{"compound": "InAlAsBi", "space_group": "#59", "method": "hybrid DFT (HSE06)", "theoretical electronic band gap [eV]": 0.00}
{"compound": "CaSr3Br8", "space_group": "#139", "system": "uniaxial strain ε = +1.5% along [001]", "method": "r2SCAN+rVV10", "theoretical electronic band gap [eV]": 4.56}
{"compound": "Ni3Ca2As", "space_group": "#166", "method": "hybrid DFT (HSE06)", "theoretical electronic band gap [eV]": 0.00}
{"compound": "CuMnAu4", "space_group": "#10", "method": "DFT (LDA)", "theoretical electronic band gap [eV]": 0.00}
{"compound": "HfLiNO", "space_group": "#187", "method": "rMS-RPBEl", "theoretical electronic band gap [eV]": 2.06}
{"compound": "InAlS2", "space_group": "Cc", "system": "on the lattice of InAlSe2", "method": "B1WC", "theoretical electronic band gap [eV]": 2.37}
{"compound": "potassium hexafluoroiodate", "space_group": "#148", "method": "hybrid DFT (HSE06)", "theoretical electronic band gap [eV]": 5.11}
{"compound": "SrBa2S3", "space_group": "#71", "method": "DFT (r2SCAN)", "theoretical electronic band gap [eV]": 2.65}
{"compound": "Al3Ga3InSb7", "space_group": "#160", "method": "AM05", "theoretical electronic band gap [eV]": 0.00}
{"compound": "Ge5Se4Te", "space_group": "#71", "method": "DFT (r2SCAN)", "theoretical electronic band gap [eV]": 0.00}
{"compound": "AuAgCs2Te2", "space_group": "#187", "method": "BEEF-vdW", "theoretical electronic band gap [eV]": 0.00}
{"compound": "GeC", "space_group": "P-6m2", "system": "-2% biaxial strain in the (0001) plane", "method": "GFN1-xTB (tight binding)", "theoretical electronic band gap [eV]": 1.50}
{"compound": "Au2AgGa", "space_group": "I4/mmm", "system": "on the lattice of Pt2AgGa", "method": "hybrid DFT (HSE06)", "theoretical electronic band gap [eV]": 0.00}
{"compound": "HgCdC4N4Se3S", "space_group": "#1", "method": "TASK", "theoretical electronic band gap [eV]": 3.06}
{"compound": "AgAuZr2", "space_group": "#65", "method": "r2SCAN+rVV10", "theoretical electronic band gap [eV]": 0.00}
{"compound": "Hf3Se2S3Te", "space_group": "#1", "method": "r2SCANh", "theoretical electronic band gap [eV]": 1.30}
{"compound": "Al2B3N4P", "space_group": "#44", "method": "hybrid DFT (HSE06)", "theoretical electronic band gap [eV]": 1.97}
{"compound": "cuprite (cuprous oxide)", "method": "hybrid DFT (HSE06)", "theoretical electronic band gap [eV]": 2.03, "measured": "band gap = 2.17 eV (cubic, 298 K)"}
{"compound": "V5Sc", "space_group": "#65", "system": "using the ScMo5 cell parameters", "method": "DFT (PBEsol)", "theoretical electronic band gap [eV]": 0.00}
{"compound": "Zr2RuIn", "space_group": "P4/mmm", "method": "revTPSS", "theoretical electronic band gap [eV]": 0.00}
{"compound": "Hf6Nb2VIn3", "space_group": "Cmmm", "method": "hybrid DFT (HSE06)", "theoretical electronic band gap [eV]": 0.00}
{"compound": "pyrite-type SnO2", "space_group": "Pa-3", "system": "+1% uniaxial strain along [111], other dimensions held", "method": "N12", "theoretical electronic band gap [eV]": 0.97, "measured": "unstrained SnO2 (P42/mnm): band gap = 3.54 eV"}
{"compound": "SrBaF2", "space_group": "#166", "system": "(0001) biaxial strain, ε = +3%", "method": "r2SCAN+SOC", "theoretical electronic band gap [eV]": 0.00}
{"compound": "Ti2Hf2O", "space_group": "#164", "method": "HSEsol", "theoretical electronic band gap [eV]": 0.00}